Si diffusion along the Σ13 (510)[001] symmetric tilt grain boundary in fcc Al by PBEsol (remark: the same calculation in r2SCAN missed its lab check) => E_seg relative to the most stable bulk Al site (negative = bound) -0.34 eV